Calculated properties

We ran HSE06+D3(BJ) on PtAsO₂F₆ in Cmmm and found that its average volume per atom is 13.7 Å3/atom.